Calculated properties

| formula | symmetry | system | theory | remark | result |
|---|---|---|---|---|---|
| orthorhombic Zr2CuGe4(001) surface | Cmcm, orthorhombic | 7.5 Å film | r2SCAN meta-GGA | - | density of states within about 0.2 eV of the Fermi energy 0.422 states/eV per atom |
| tetragonal Cu4MnTe4 | I-42m, tetragonal | - | r2SCAN meta-GGA | - | density of states within about 0.2 eV of the Fermi energy 0.421 states/eV per atom; electron spin polarization in an energy window around EF 29.71 %; largest on-site spin moment 3.918 μB |
| CaAg2In | - | (10-10)-cut slab, about 8 Å thick (on the ordered crystal's own axes) | DFT (PBEsol) | - | density of states within about 0.2 eV of the Fermi energy 0.587 states/eV per atom |
| monoclinic Sr3Pd2Sn3(010) surface | C2/m, monoclinic | 11.7 Å film | HSE12s | - | density of states within about 0.2 eV of the Fermi energy 0.536 states/eV per atom |
| CsCl-type LuCd | Pm-3m | (110) surface, 7.7 Å film | rev-vdW-DF2 | - | density of states within about 0.2 eV of the Fermi energy 0.968 states/eV per atom |
| orthorhombic LaCo2AsN(100) surface | Cmcm, orthorhombic | 3.7 Å film | r2SCAN meta-GGA | - | density of states within about 0.2 eV of the Fermi energy 0.603 states/eV per atom; electron spin polarization in an energy window around EF 9.64 %; largest on-site spin moment 1.116 μB |
| orthorhombic Ru3CuAl6(010) surface | Amm2, orthorhombic | 8.7 Å film | DFT (PBEsol) | - | density of states within about 0.2 eV of the Fermi energy 0.418 states/eV per atom |
| SrMg5In2 | Immm | (010) surface, 4.3 Å film | TM | doubtful | density of states within about 0.2 eV of the Fermi energy 0.722 states/eV per atom |
| orthorhombic HfZr3NbN5 | Imm2, orthorhombic | - | DFT-LDA | - | density of states within about 0.2 eV of the Fermi energy 0.363 states/eV per atom |
| rhombohedral ordered AlAs0.5Sb0.5(010) surface | R-3m, rhombohedral | 5.7 Å film | optB88-vdW | - | density of states within about 0.2 eV of the Fermi energy 0.707 states/eV per atom |
| RhAl8 | I4/mmm | (101) surface, 10.7 Å film | r2SCAN+SOC | - | density of states within about 0.2 eV of the Fermi energy 0.387 states/eV per atom |
| hexagonal Nb4InB2P | P-6m2, hexagonal | - | HSE06 hybrid DFT | - | density of states within about 0.2 eV of the Fermi energy 0.179 states/eV per atom |
| hexagonal Y3PtZn3Si2(10-10) surface | P-62m, hexagonal | 17.6 Å film | MS1 | - | density of states within about 0.2 eV of the Fermi energy 0.390 states/eV per atom |
| monoclinic Au5Cu4Ga2(100) surface | C2/m, monoclinic | 12.8 Å film | HSE06 hybrid DFT | - | density of states within about 0.2 eV of the Fermi energy 0.263 states/eV per atom |
| tetragonal TiPd2Sn(100) surface | I4/mmm, tetragonal | 6.4 Å film | r2SCAN+D3(BJ)-ATM | - | density of states within about 0.2 eV of the Fermi energy 0.997 states/eV per atom |
| tetragonal ZrRu2Si2 | I4/mmm, tetragonal | - | vdW-DF-cx | - | density of states within about 0.2 eV of the Fermi energy 0.404 states/eV per atom |
| Y4PdCu2Zn | - | (11-20)-cut slab, about 7 Å thick ({110} on the underlying cubic axes) | HSE06 hybrid DFT | - | density of states within about 0.2 eV of the Fermi energy 0.683 states/eV per atom |
| monoclinic Sr3Mg2Al4 | C2/m, monoclinic | - | HSE06 hybrid DFT | - | density of states within about 0.2 eV of the Fermi energy 0.444 states/eV per atom |
| γ-LiFeO2 | I41/amd | (001) surface, 8.1 Å film | DFT-LDA | - | density of states within about 0.2 eV of the Fermi energy 0.547 states/eV per atom; electron spin polarization in an energy window around EF -39.57 %; largest on-site spin moment 3.450 μB |
| orthorhombic Ag4Cu(001) surface | Cmcm, orthorhombic | 6.0 Å film | SOGGA | doubtful: the k-mesh, or the interpolation on it, may be too coarse | density of states within about 0.2 eV of the Fermi energy 0.361 states/eV per atom |
| zeta-V4C3(11-20) surface | - | 7.2 Å film | r2SCAN meta-GGA | - | density of states within about 0.2 eV of the Fermi energy 0.667 states/eV per atom |
| trigonal Ir2Cu3Al3(11-20) surface | P3m1, trigonal | 4.2 Å film | DFT (PBEsol) | - | density of states within about 0.2 eV of the Fermi energy 0.516 states/eV per atom |
| orthorhombic Ag5Cu(010) surface | Amm2, orthorhombic | 4.2 Å film | r2SCAN meta-GGA | - | density of states within about 0.2 eV of the Fermi energy 0.266 states/eV per atom |
| tetragonal SrScPt2Zn | I-4m2, tetragonal | - | r2SCAN meta-GGA | - | density of states within about 0.2 eV of the Fermi energy 0.489 states/eV per atom |